First-principles data

Crystal & Symmetry & Case & Method & Remark & Result \\
\hline
h-BN & P6₃/mmc & nearest-neighbor Mg_B–N_B pair, at the measured lattice, charge +1, atom: N with 3 N at 1.28 to 1.38 Å, part of the defect & r²SCAN & - & ground-state Bader charge of N 0.06 e \\
Ir(111), with a quarter layer of O in fcc hollows (2×2) & - & Cl atom (in Cl4Mo; bonded to Mo, and to Ir of the surface; Cl-Mo 2.81 Å, Cl-surface Ir 2.40 Å) of reacted MoCl5 (split into Cl4Mo (on Ir and O) and Cl (on Ir)), coverage 0.98 per nm² & r2SCAN ΔSCF on r2SCAN+rVV10 geometries & its lab check passed, but had no case like this; other products may be lower & Cl 2p3/2 BE (vs. EF, one-point calibration to experiment) 197.49 eV \\
cubic Sc₂O₃ & - & nearest-neighbor Al_Sc–Va_O pair, in its lowest form at each charge & HSE & not checked against measurements & relaxation volume (charge state +1, electron reservoir at the VBM) -7.1 Å3; relaxation volume at charge +1, Fermi level at the bottom of the conduction band -5.8 Å3 \\
2nd intermediate of Ge-O scission in GeO wet etching (etchant H₃PO₄, water solvent, cluster model Ge(OH)-OGeOH) & - & 3 further explicit waters, etchant at 1 mol/L, associative path; at this point: adduct & B3LYP-D4/C-PCM & - & Ge–O distance to the leaving group 2.034 Å \\